Computed values

PBEsol gives the C$_{4}$MoTi$_{2}$V (11$\bar{2}$0) surface (R3m) (4.5 Å thin film) a WF of 4.20 eV.
r2SCAN gives the (110) surface of Nb5WMn4 (P4/mmm) (4.3 Å film) a WF of 4.33 eV.
LDA predicts that the AgSe$_{3}$Sn$_{2}$ (010) surface (Immm) (8.6 Å thin film) has a WF of 4.64 eV.
r2SCAN gives the CoGa$_{2}$Ti (001) surface (Cmcm) (9.2 Å thin film) a WF of 4.37 eV.
vdW-DF-cx gives the (001) surface of AgS2 (Pa-3) (15.3 Å film) a WF of 5.18 eV.
r2SCAN gives a (0001) film of Ti4Al3 (about 11 Å thick, with Ga for the outermost Al) (remark: doubtful: the cells may be in different spin or electronic states, so their differences needn't come from the stated change) a WF of 4.29 eV.
PBEsol predicts that the CuGa$_{2}$LaZn (100) surface (I$\bar{4}$m2) (6.4 Å thin film) has a WF of 3.79 eV.
GAM predicts that the (10-10) surface of YSc3Ni4 (R-3m) (3.8 Å film) has a WF of 2.61 eV.
r2SCAN predicts that the Al$_{4}$Co$_{3}$ (11$\bar{2}$0) surface (R3m) (4.1 Å thin film) (remark: doubtful) has a WF of 4.26 eV.
HSE06 predicts that the Mn$_{7}$Zr$_{6}$ (10$\bar{1}$1) surface (R$\bar{3}$m) (8.4 Å thin film) (remark: doubtful: the cells may be in different spin or electronic states, so their differences needn't come from the stated change) has a WF of 3.41 eV.
LDA gives a (100) slab of BaInPdSn$_{2}$ (thickness: approx. 10 Å, indexing: ordered cell, substitution: Cd for outermost In) a WF of 3.52 eV.
mTASK predicts that the RuSiTi (010) surface (Pnma) (7.9 Å thin film) has a WF of 4.11 eV.
r2SCAN+SOC predicts that the Ir$_{2}$PdY$_{4}$ (0001) surface (R$\bar{3}$m) (15.6 Å thin film) has a WF of 2.53 eV.
PBEsol predicts that the ordered Mg$_{2.5}$Zn$_{0.5}$Ga$_{2}$ (110) surface (P4/mmm) (9.3 Å thin film) (remark: doubtful: the cells may differ in a second way, such as a distortion that only some of them made, so their differences needn't come from the stated change) has a WF of 3.86 eV.
r2SCAN gives the BaPtSr (11$\bar{2}$0) surface (P3m1) (6.6 Å thin film) a WF of 2.51 eV.
r2SCAN predicts that Sc substituting for W in a sheet of WSe2 (25% Sc) has a WF of 5.47 eV.
vdW-DF-C09 predicts that the BaMg$_{5}$Pt$_{2}$ (010) surface (Immm) (12.2 Å thin film) has a WF of 2.52 eV.
optB88-vdW gives the NiTa$_{8}$ (110) surface (I4/mmm) (20.2 Å thin film) a WF of 4.53 eV.
vdW-DF3-opt2 predicts that the Cu$_{2}$GeHgSe$_{2}$Te$_{2}$ (110) surface (Fmm2) (14.9 Å thin film) has a WF of 4.91 eV.
r2SCAN+SOC gives the CHfNTa (11$\bar{2}$0) surface (R$\bar{3}$m) (7.9 Å thin film) a WF of 3.60 eV.
HISS gives the AgPt$_{2}$Sc$_{4}$Zn (11$\bar{2}$0) surface (R$\bar{3}$m) (7.0 Å thin film) a WF of 3.77 eV.
PBEsol predicts that the (001) surface of Cu4MnSe4 (I-42m) (16.7 Å film) has a WF of 4.36 eV.
r2SCAN predicts that a (010) slab of Ge$_{3}$O$_{4}$ (around 12 angstroms thick, outermost oxygen swapped out for selenium) (remark: doubtful) has a WF of 4.93 eV.
optB88-vdW gives the B20 AlPd (110) surface (13.7 Å thin film) a WF of 4.58 eV.